Simulation summary

When the reaction Ru(EtCp)2 → C14H17Ru* + H* (by C-H scission; Ru(EtCp)2 = bis(ethylcyclopentadienyl)ruthenium) at a full inhibitor layer of ethanethiol (bound by EtSH → C2H5S* + ½ H2; 6.3 per nm²), less one molecule per cell, on bare Ru(0001) slab (1.57 nm² cell, gas at 10 Pa) is calculated with transition-state theory on optB88-vdW//r2SCAN+rVV10 (remark: not checked against measurements; an unconfirmed saddle; assumes that the H is carried off; with estimated vibrations), the log10 of the site-normalized net reaction rate in s⁻¹ at 150 °C, with competing channels neglected is -5.0, the log10 of the site-normalized net reaction rate in s⁻¹ at 250 °C, with competing channels neglected is -4.4 and the log10 of the site-normalized net reaction rate in s⁻¹ at 350 °C, with competing channels neglected is -3.9. We ran transition-state theory on ωB97M-V//r2SCAN+rVV10 on the reaction Ru(tmm)(CO)3 → Ru(tmm)(CO)2* + CO (Ru(tmm)(CO)3 = tricarbonyl(trimethylenemethane)ruthenium) at a full inhibitor layer of CF3COOH (bound by CF3COOH + OH* → C2O2F3* + H2O; 3.4 per nm²), less one molecule per cell, on amorphous SiO2 with 4.1 OH per nm² (1.45 nm² cell, gas at 10 Pa) (remark: not checked against measurements; an unconfirmed saddle; one patch of a glass that a learned potential made; the slab has a lower form; with estimated vibrations) and found that its log10 of the site-normalized net reaction rate in s⁻¹ at 150 °C, with competing channels neglected is -15.1, its log10 of the site-normalized net reaction rate in s⁻¹ at 250 °C, with competing channels neglected is -12.5 and its log10 of the site-normalized net reaction rate in s⁻¹ at 350 °C, with competing channels neglected is -10.8. We ran transition-state theory on r2SCAN+rVV10 on the reaction MoCl5 → MoCl4* + Cl* at a full inhibitor layer of 1-hexyne (bound by BuCCH → C6H9* + ½ H2; 5.4 per nm²), less one molecule per cell, on bare W(110) slab (1.48 nm² cell, gas at 10 Pa) (remark: not checked against measurements; an unconfirmed saddle; other bonds change too; the adsorbed precursor is ionized, so this holds only at about one per cell; the inhibitors move aside, over an unknown barrier; the product can fall back, so it assumes a further step that takes 1 s; the top may be a constrained point on the way into the layer; with estimated vibrations) and found that its log10 of the site-normalized net reaction rate in s⁻¹ at 250 °C, with competing channels neglected is -5.1, its log10 of the site-normalized net reaction rate in s⁻¹ at 400 °C, with competing channels neglected is -7.1 and its log10 of the site-normalized net reaction rate in s⁻¹ at 550 °C, with competing channels neglected is -8.3. We ran transition-state theory on r2SCAN+rVV10 on the reaction [C4H9S]* + HfCl4 → Cl* + [C4H9S]HfCl3 at a full inhibitor layer of butanethiol (bound by BuSH → C4H9S* + ½ H2; 6.1 per nm²) on bare Co(0001) slab (1.47 nm² cell, gas at 10 Pa) (remark: not checked against measurements; a higher saddle may lie on the way; an inhibitor lifts off the surface, over an unknown barrier; an unconfirmed saddle; the separated products may be too high; with estimated vibrations) and found that its log10 of the site-normalized net reaction rate in s⁻¹ at 150 °C, with competing channels neglected is -18.7, its log10 of the site-normalized net reaction rate in s⁻¹ at 250 °C, with competing channels neglected is -15.3 and its log10 of the site-normalized net reaction rate in s⁻¹ at 350 °C, with competing channels neglected is -12.9. When the reaction [C4H9O3P]H* + MoF6 → [C4H9O3P]MoF5* + HF at a full inhibitor layer of butylphosphonic acid (bound by BuPO3H2 + OH* → PC4H10O3* + H2O; 5.4 per nm²) on amorphous Al₂O₃ surface with an OH density of 7.2 nm⁻² (1.11 nm² cell, gas at 10 Pa) is calculated with transition-state theory on rev-vdW-DF2//r2SCAN+rVV10 (remark: not checked against measurements; one patch of a glass that a learned potential made; the reference layer relaxed to a lower form; the slab has a lower form; with estimated vibrations), the log10 of the site-normalized net reaction rate in s⁻¹ at 250 °C, with competing channels neglected is -13.5, the log10 of the site-normalized net reaction rate in s⁻¹ at 400 °C, with competing channels neglected is -10.6 and the log10 of the site-normalized net reaction rate in s⁻¹ at 550 °C, with competing channels neglected is -8.7. We ran transition-state theory on r2SCAN+rVV10 on the reaction RuCp2 → C10H9Ru* + H* (by C-H scission, with the H going to the surface's N; RuCp2 = bis(cyclopentadienyl)ruthenium) at a full inhibitor layer of ethanol (bound by EtOH → C2H5O* + ½ H2; 6.7 per nm²), less one molecule per cell, on clean (100)-oriented TiN surface (1.78 nm² cell, gas at 10 Pa) (remark: not checked against measurements; a lower path may exist; its electronic state is in doubt; the product can fall back, so it assumes a further step that takes 1 s; with estimated vibrations) and found that its log10 of the site-normalized net reaction rate in s⁻¹ at 150 °C, with competing channels neglected is -29.3, its log10 of the site-normalized net reaction rate in s⁻¹ at 250 °C, with competing channels neglected is -26.0 and its log10 of the site-normalized net reaction rate in s⁻¹ at 350 °C, with competing channels neglected is -23.8. When the reaction MoCl5 → MoCl4* + Cl* at a full inhibitor layer of 2,2,6,6-tetramethyl-3,5-heptanedione (enol) (bound by Hthd → C11H19O2* + ½ H2; 1.3 per nm²), less one molecule per cell, on bare Mo(110) (1.54 nm² cell, gas at 10 Pa) is calculated with transition-state theory on rev-vdW-DF2//r2SCAN+rVV10 (remark: not checked against measurements; an upper limit; its electronic state is in doubt; with estimated vibrations), the log10 of the site-normalized net reaction rate in s⁻¹ at 250 °C, with competing channels neglected is 4.1, the log10 of the site-normalized net reaction rate in s⁻¹ at 400 °C, with competing channels neglected is 4.1 and the log10 of the site-normalized net reaction rate in s⁻¹ at 550 °C, with competing channels neglected is 4.0. We ran transition-state theory on optB88-vdW//r2SCAN+rVV10 on the reaction Ru(tmm)(CO)3 → Ru(tmm)(CO)2* + CO* (Ru(tmm)(CO)3 = tricarbonyl(trimethylenemethane)ruthenium) at a full inhibitor layer of butanethiol (bound by BuSH → C4H9S* + ½ H2; 6.1 per nm²), less one molecule per cell, on bare Cu(111) slab (1.48 nm² cell, gas at 10 Pa) (remark: not checked against measurements; from a constrained structure, not a true saddle; the inhibitors move aside, over an unknown barrier; the product can fall back, so it assumes a further step that takes 1 s; with estimated vibrations) and found that its log10 of the site-normalized net reaction rate in s⁻¹ at 150 °C, with competing channels neglected is -42.7, its log10 of the site-normalized net reaction rate in s⁻¹ at 250 °C, with competing channels neglected is -37.1 and its log10 of the site-normalized net reaction rate in s⁻¹ at 350 °C, with competing channels neglected is -33.2. We ran transition-state theory on rev-vdW-DF2//r2SCAN+rVV10 on the reaction O-H* + EtI → O-C2H5* + HI (EtI = iodoethane) on amorphous HfO₂ surface with an OH density of 6.7 nm⁻² (1.19 nm² cell, gas at 10 Pa) (remark: this method missed its lab check on sticking probabilities; one patch of a glass that a learned potential made; the saddle may be that of another motion) and found that its log10 of the site-normalized net reaction rate in s⁻¹ at 150 °C, with competing channels neglected is -5.9, its log10 of the site-normalized net reaction rate in s⁻¹ at 250 °C, with competing channels neglected is -4.9, its log10 of the site-normalized net reaction rate in s⁻¹ at 350 °C, with competing channels neglected is -4.1 and its log10 of the site-normalized net reaction rate in s⁻¹ at 450 °C, with competing channels neglected is -3.5. When the reaction [C11H19O2]* + MoCl5 → Cl* + [C11H19O2]MoCl4 at a full inhibitor layer of 2,2,6,6-tetramethyl-3,5-heptanedione (enol) (bound by Hthd + NH2* → C11H19O2* + NH3; 1.7 per nm²) on a-Si₃N₄ with an areal density of 4.3 per nm² for NH₂ and 4.3 per nm² for NH (1.16 nm² cell, gas at 10 Pa) is calculated with transition-state theory on HSE06-D3(BJ)//r2SCAN+rVV10 (remark: not checked against measurements; a structure isn't fully relaxed; from a constrained structure, not a true saddle; its edge-sharing tetrahedra may be unusually reactive; its electronic state is in doubt; one patch of a glass that a learned potential made; the final products' energy is unknown; the slab has a lower form; with estimated vibrations), the log10 of the site-normalized net reaction rate in s⁻¹ at 250 °C, with competing channels neglected is -46.7, the log10 of the site-normalized net reaction rate in s⁻¹ at 400 °C, with competing channels neglected is -36.7 and the log10 of the site-normalized net reaction rate in s⁻¹ at 550 °C, with competing channels neglected is -30.4. When the reaction MoCl5 → MoCl4* + Cl* at a full inhibitor layer of acetylacetone (enol) (bound by Hacac + OH* → C5H7O2* + H2O; 3.1 per nm²) on amorphous Ta2O5 with 4.7 OH per nm² (1.27 nm² cell, gas at 10 Pa) is calculated with transition-state theory on rev-vdW-DF2//r2SCAN+rVV10 (remark: not checked against measurements; a product has no bond to the surface, and might desorb; a surface atom is drawn up, over an unknown barrier; from a constrained structure, not a true saddle; one patch of a glass that a learned potential made; other bonds change too; the product can fall back, so it assumes a further step that takes 1 s; the slab has a lower form; with estimated vibrations), the log10 of the site-normalized net reaction rate in s⁻¹ at 250 °C, with competing channels neglected is 1.8, the log10 of the site-normalized net reaction rate in s⁻¹ at 400 °C, with competing channels neglected is 1.4 and the log10 of the site-normalized net reaction rate in s⁻¹ at 550 °C, with competing channels neglected is -0.1. When the reaction [C4H9S]* + HfCl4 → Cl* + [C4H9S]HfCl3 at a full inhibitor layer of butanethiol (bound by BuSH + OH* → C4H9S* + H2O; 5.6 per nm²) on Cu₂O(100) with bridging OH at an areal density of 5.6/nm², standing in for copper's native oxide (1.43 nm² cell, gas at 10 Pa) is calculated with transition-state theory on rev-vdW-DF2//r2SCAN+rVV10 (remark: not checked against measurements; from a constrained structure, not a true saddle; the final products' energy is unknown; with estimated vibrations), the log10 of the site-normalized net reaction rate in s⁻¹ at 150 °C, with competing channels neglected is -44.9, the log10 of the site-normalized net reaction rate in s⁻¹ at 250 °C, with competing channels neglected is -36.4 and the log10 of the site-normalized net reaction rate in s⁻¹ at 350 °C, with competing channels neglected is -30.5. We ran transition-state theory on optB88-vdW//r2SCAN+rVV10 on the reaction O-H* + Hf(NMe2)4 → O-Hf(NMe2)3* + HNMe2 (Hf(NMe2)4 = tetrakis(dimethylamido)hafnium) at a full inhibitor layer of 3-hexyne (bound by hexyne + H* → C6H11*; 2.7 per nm²), less one molecule per cell, on amorphous TiO₂ surface with an OH density of 4.1 nm⁻² (1.46 nm² cell, gas at 10 Pa) (remark: not checked against measurements; from a constrained structure, not a true saddle; one patch of a glass that a learned potential made; the separated products may be too high; the top may be a constrained point on the way into the layer; with estimated vibrations) and found that its log10 of the site-normalized net reaction rate in s⁻¹ at 150 °C, with competing channels neglected is 3.3, its log10 of the site-normalized net reaction rate in s⁻¹ at 250 °C, with competing channels neglected is 2.1 and its log10 of the site-normalized net reaction rate in s⁻¹ at 350 °C, with competing channels neglected is 1.3. We ran transition-state theory on ωB97M-V//r2SCAN+rVV10 on the reaction N-H* + Hf(NMe2)4 → N-Hf(NMe2)3* + HNMe2 (Hf(NMe2)4 = tetrakis(dimethylamido)hafnium) on AlN(0001) with 3/4 ML NH₂ and 1/4 ML NH₃ on the top-layer Al atoms (1.00 nm² cell, gas at 10 Pa) (remark: r2SCAN+rVV10 missed its lab check on sticking probabilities; crowded by its periodic images; includes a surface proton's move; the polar slab has an unscreened field) and found that its log10 of the site-normalized net reaction rate in s⁻¹ at 150 °C, with competing channels neglected is -2.8, its log10 of the site-normalized net reaction rate in s⁻¹ at 250 °C, with competing channels neglected is -3.2, its log10 of the site-normalized net reaction rate in s⁻¹ at 350 °C, with competing channels neglected is -3.5 and its log10 of the site-normalized net reaction rate in s⁻¹ at 450 °C, with competing channels neglected is -3.7. We ran transition-state theory on rev-vdW-DF2//r2SCAN+rVV10 on the reaction O-H* + Ru(EtCp)2 → O-Ru(EtCp)* + EtCpH (Ru(EtCp)2 = bis(ethylcyclopentadienyl)ruthenium) at a full inhibitor layer of ethanol (bound by EtOH + OH* → C2H5O* + H2O; 4.5 per nm²), less one molecule per cell, on hydroxylated monoclinic ZrO₂(-111) facet bearing 4.5 bridging OH groups per square nanometer (1.33 nm² cell, gas at 10 Pa) (remark: not checked against measurements; with estimated vibrations) and found that its log10 of the site-normalized net reaction rate in s⁻¹ at 150 °C, with competing channels neglected is -21.6, its log10 of the site-normalized net reaction rate in s⁻¹ at 250 °C, with competing channels neglected is -17.8 and its log10 of the site-normalized net reaction rate in s⁻¹ at 350 °C, with competing channels neglected is -15.2.